Computed values

amorphous SiO2 surface model (OH coverage = 4.1 nm⁻²), loss peak (mostly the O-H stretch of weakly hydrogen-bonded OH bonded to Si) in the infrared difference spectrum (after less before, reacting groups only, field normal to the surface, 20 cm-1 line width) of the step O-H* + O-HfI3* → (O)2HfI2* + HI (earlier: HfI4 binds at O-H and loses I as HI), cell area 1.5 nm² by r²SCAN+rVV10 (remark: such values missed their lab check in r2SCAN+rVV10; one small patch, and a learned potential made the glass; the product may have lower forms) -> harmonic frequency 3652 cm⁻¹